According to rVV10, rock-salt CaO [Fm-3m] (-3.6% biaxial strain in the (110) plane) has an electron effective mass m* of 0.56 m_0. When unstrained CaO (phase not stated) is measured, the electron mass is 0.5 m_e (700 K, Hall mobility).
At the SevenNet-l3i5 (machine-learned potential) level, Mn2Ni2Au [P4/mbm] (remark: doubtful: it relaxed to a cell whose proportions differ from the given one's by over 8%) shows an E_form of -0.02 eV atom⁻¹.
At the DFT (PBEsol) level, Cs2PbHgCl6 [P4/mmm] (P4/mmm ordered phase, 33% dissimilar pairs) shows a total-energy difference E − E(ordered Fm-3m) of 7.001 meV/atom.
According to HSE06 hybrid DFT, Rh5Pt [P-62m] has a bulk elastic modulus of 285 GPa.
According to MS0, Re3Si2Te6 [P-31c] has a N(E) within ~0.4 eV of EF of 0.612 states/eV per atom.
According to r2SCAN meta-GGA, ZnSnBi2 [Pmmn] has a mean atomic volume of 27.5 Å³/atom.
According to DFT (PBEsol), Ta3NbO10 [P1] (-3% uniaxial deformation along [100]) has a mean atomic volume of 11.8 Å³/atom.
At the DFT-LDA level, YIn3N4 [Pm-3m] shows a mean atomic volume of 12.8 Å³/atom.
At the LDA (VWN) level, InMn2Rh3 [P4/mmm] (-0.8% uniaxial deformation along [001]) shows a magnetic moment of 1.37 μ_B/atom.
According to SevenNet-0+D3(BJ) (machine-learned potential), Ga5AsSb4 [I-4] has a lowest Γ-point phonon frequency excluding acoustic modes (imaginary reported as negative) of 63.11 cm^-1.
According to DFT (PBEsol), Co5Cu2 [C2/m] has a N(E) within ~0.2 eV of EF of 1.082 states/eV per atom, a degree of spin polarisation around EF of -71.61 % and a largest atomic spin magnetic moment of 1.646 Bohr magnetons.
According to HSE06 hybrid DFT, CrZn3 [I4/mmm] (no spin) has a N(E) within ~0.4 eV of EF of 0.616 states/eV per atom.